First-principles data

| Formula | Space group | Functional | Remark | Result |
|---|---|---|---|---|
| Cd₅Zn₃SeTe₇ | Pmm2, #25 | mBJ | doubtful | extinction coefficient κ (λ = 589 nm) 0.089; refractive index at a wavelength of 193 nm 1.929; extinction coefficient κ (λ = 193 nm) 2.137 |
| Ac₄KCs₃Cl₁₆ | R3̄m, #166 | PET-MAD-S 1.6 (machine-learned potential) | - | polycrystalline transverse sound velocity 1.444 km/s; Debye characteristic temperature from elastic data 149.9 K |